Computed values

monoclinic HfO2 in P21/c, Lu on Hf's site next to Sc on Hf's site, charge -1, spin 1/2, about C1 symmetry, nucleus: Hf with 7 O at 2.04 to 2.23 Å, 2.2 Å from the atom with the most spin by r2SCAN on HSE06 geometries (remark: this charge is never the stable one; the isotropic part lacks core polarization) -> isotropic ¹⁷⁷Hf hyperfine coupling a -16.1 MHz, axial ¹⁷⁷Hf hyperfine coupling b (A∥ = a + 2b) -0.63 MHz
HfZrO4 in No. 7, iron on the hafnium site (Fe_Hf), polar orthorhombic phase, Hf and Zr in alternate (001) planes, charge +1, spin 5/2, about C1 symmetry, nucleus: Hf with 7 O at 2.02 to 2.29 Å, 4.07 Å from the atom with the most spin by PBEsol on HSE06 geometries (remark: hardly checked against measurements for such a metal; a lower, rearranged state exists; not a gapped ground state in this method; the isotropic part lacks core polarization) -> isotropic ¹⁷⁷Hf hyperfine coupling a -2.12 MHz, axial ¹⁷⁷Hf hyperfine coupling b (A∥ = a + 2b) -0.02 MHz
zircon-type HfSiO4, silicon–yttrium defect pair (Si_Hf–Y_Hf), charge 0, spin 1/2, about Cs symmetry, nucleus: Hf with 8 O at 2.11 to 2.29 Å, 4.64 Å from the atom with the most spin by DD-PBE0 on HSE06 geometries (remark: a lower, rearranged state exists; the isotropic part lacks core polarization) -> isotropic ¹⁷⁷Hf hyperfine coupling a -1.24 MHz, axial ¹⁷⁷Hf hyperfine coupling b (A∥ = a + 2b) -0.04 MHz